Ga2MgGeN4 (Pmn21, no. 31)
functional: r²SCAN
calculated Kane energy EP of the lowest direct interband transition: 3.88 eV